Simulation summary

Crystal; Symmetry; Case; Theory; Remark; Result
cobalt disilicide; Fm-3m; interstitial Sn diffusion; PBEsol on r2SCAN geometries; not checked against measurements; "3D migration barrier 2.63 eV; E_sol of Sn at the highest saddle point (μ_Sn = E_bulk) 5.62 eV"
PdAl; P213; Pd-Al divacancy; PBEsol; the same calculation in r2SCAN missed its lab check on diffusion in compounds; "diffusion energy barrier 0.78 eV; activation energy for diffusion (formation + migration), stoichiometric crystal at 300 °C 4.17 eV"
ruthenium aluminide; Pm-3m; vacancy-assisted Ge migration, occupying the Al lattice site, associated with a missing Al atom; optB86b-vdW on r2SCAN geometries; "not checked against measurements; a structure wasn't relaxed in its final electronic state; an upper bound; activation energies built on it missed their lab check"; "3D migration barrier 2.97 eV; peak energy of the highest impurity–vacancy exchange step, measured from the most strongly bound impurity–vacancy pair 2.54 eV"
magnesium oxide; -; interstitial Ge diffusion, path: the lowest for long-range travel within one plane, charge 0; r2SCAN; not checked against measurements; "diffusion energy barrier 0.39 eV; pressure derivative of the migration barrier, dE_m/dP 1.5 Å3; strain derivative of the migration barrier for biaxial strain in the (001) plane (tensile positive), minimum over orientations -172 meV/%; strain derivative of the migration barrier for biaxial strain in the (001) plane (tensile positive), maximum over orientations 53 meV/%; min. dE_m/dε over orientations (uniaxial stress ∥ [110], tensile ε > 0) -113 meV/%; max. dE_m/dε over orientations (uniaxial stress ∥ [110], tensile ε > 0) 120 meV/%"
beta-silicon nitride; -; interstitial P diffusion, path: the lowest for long-range travel along one line, charge +1; DD-r2SCAN; not checked against measurements; diffusion energy barrier 0.25 eV
vanadium aluminum carbide; P63/mmc; Al diffusion via vacancies, matrix self-diffusion; optB86b-vdW on r2SCAN geometries; "not checked against measurements; activation energies built on it missed their lab check"; activation energy for migration within the (001) plane 0.74 eV
ditantalum nitride; P-31m; interstitial Ti diffusion; HSE06 on r2SCAN geometries; "not checked against measurements; a lower, disordered structure isn't counted; a lower path may be missing; a hybrid on so coarse a k-mesh is unreliable in a metal"; activation energy for migration within the (001) plane 1.10 eV
Mo2N; I41/amd; Mn migration by the vacancy mechanism, on Mo's site, paired with a vacancy of Mo; PBEsol on r2SCAN geometries; "not checked against measurements; the host's order may not be its lowest; the perfect host can distort, which makes this less sure; a lower path may be missing; activation energies built on it missed their lab check"; "migration energy along [100] 2.41 eV; upper bound on the barrier to 3D long-range migration, E_m 2.66 eV; peak energy of the highest impurity–vacancy exchange step, measured from the most strongly bound impurity–vacancy pair 0.82 eV"
bixbyite indium oxide; -; vacancy-mediated F diffusion on the O sublattice, path: the lowest for long-range travel, charge +3; PBEsol; "the pair may not be bound; not checked against measurements"; diffusion energy barrier 1.04 eV
alpha-quartz silica; -; interstitial Ga diffusion, path: the lowest for long-range travel along one line, charge +3; r2SCAN; not checked against measurements; diffusion energy barrier 0.20 eV
pentatitanium trisilicide; P63/mcm; Si-site vacancy (V_Si); r2SCAN; "this method missed its lab check on diffusion in compounds; uses lower magnetic states in which it wasn't relaxed"; "migration energy along the c axis 2.32 eV; activation energy for diffusion along c (formation + migration), stoichiometric crystal at 300 °C 4.46 eV"
nickel monoaluminide; Pm-3m; vacancy-assisted Na migration, occupying the Al lattice site, associated with a missing Al atom; PBEsol on r2SCAN geometries; "not checked against measurements; an upper bound; activation energies built on it missed their lab check"; "3D migration barrier 2.17 eV; peak energy of the highest impurity–vacancy exchange step, measured from the most strongly bound impurity–vacancy pair 1.19 eV"
diffusion of the Mo self-interstitial in bulk C11b MoSi2; -; -; r2SCAN; not checked against measurements; energy barrier for migration 1.38 eV
intermetallic Ru2Al3; I4/mmm; interstitial Al (Al_i); RPBE; "the same calculation in r2SCAN missed its lab check on diffusion in compounds; a lower path may exist; uses lower magnetic states in which it wasn't relaxed"; "migration energy along the c axis 1.74 eV; activation energy for diffusion along c (formation + migration), stoichiometric crystal at 300 °C 6.57 eV"
rhombohedral lanthanum aluminate; R-3c; interstitial B diffusion, path: the lowest for long-range travel within one plane, charge +3; r2SCAN; not checked against measurements; diffusion energy barrier 1.73 eV
4H-silicon carbide; -; vacancy-mediated Bi diffusion on the Si sublattice, path: the lowest for long-range travel within one plane, charge +1; HSE06; not checked against measurements; diffusion energy barrier 7.06 eV
the Ni adatom on Al-terminated D513 Ni2Al3(10-10); -; ideal cut, lowest-energy termination; r2SCAN; "this method missed its lab check on pure metals' adatoms; a lower form of the defect may exist; uses lower magnetic states in which it wasn't relaxed"; "migration barrier along [010] 1.20 eV; activation energy for diffusion along [010] (formation + migration), stoichiometric crystal at 300 °C 2.30 eV; activation energy for migration across [010] 1.32 eV; E_a of diffusion ⊥ [010], formation energy included, stoichiometric crystal at 300 °C 2.42 eV; migration energy barrier E_m across [010] with respect to the path's lowest metastable configuration 0.57 eV"
gallium arsenide; -; interstitial B diffusion, path: the lowest for long-range travel, charge +1; r2SCAN; -; diffusion energy barrier 0.75 eV
diffusion of the Ir vacancy along the Σ5 (310)[001] symmetric tilt grain boundary in CsCl-type IrAl; -; -; RPBE; not checked against measurements; "migration barrier along [001] 2.47 eV; migration barrier along [1-30] 3.23 eV; minimum migration barrier over directions, relative to the bulk value -1.77 eV; migration barrier in the easiest direction minus the bulk's, plus the segregation energy -1.25 eV"
Ta2C; P-3m1; Al migration by the vacancy mechanism, on Ta's site, paired with a vacancy of Ta; HSE06 on r2SCAN geometries; "not checked against measurements; a hybrid on so coarse a k-mesh is unreliable in a metal; activation energies built on it missed their lab check"; activation energy for migration within the (001) plane 3.68 eV
Cu3Al; Pmmn; Cu on Al's site paired with one Al vacancy, with the a axis shorter than b; PBEsol; "the same calculation in r2SCAN missed its lab check on diffusion in compounds; its lowest form is Cu vacancy plus 2 × Cu on Al's site; a lower path may exist"; "migration energy along the c axis 1.08 eV; activation energy for diffusion along c (formation + migration), stoichiometric crystal at 300 °C 2.82 eV; migration barrier along the c axis relative to the lowest metastable state on the path 0.88 eV; energy of the saddle point for c-axis diffusion above the unreconstructed defect configuration 0.82 eV"
BN; F-43m; In migration by the vacancy mechanism, path: the lowest for long-range travel, on B's site, paired with a vacancy of B, charge -3; r2SCAN; not checked against measurements; diffusion energy barrier 3.43 eV
NbC; Fm-3m; Cu migration by the vacancy mechanism, on Nb's site, paired with a vacancy of Nb; PBEsol on r2SCAN geometries; "not checked against measurements; the ideal crystal is unstable in this method; activation energies built on it missed their lab check"; "3D migration barrier 4.03 eV; peak energy of the highest impurity–vacancy exchange step, measured from the most strongly bound impurity–vacancy pair 0.29 eV"
Mo2C; Pbcn; Co migration by the vacancy mechanism, on Mo's site, paired with a vacancy of Mo, axes a < c < b; RPBE on r2SCAN geometries; "not checked against measurements; a lower path may be missing; activation energies built on it missed their lab check"; "migration energy along [001] 2.66 eV; upper bound on E_m for in-plane migration in (010) 2.79 eV; peak energy of the highest impurity–vacancy exchange step, measured from the most strongly bound impurity–vacancy pair 1.82 eV"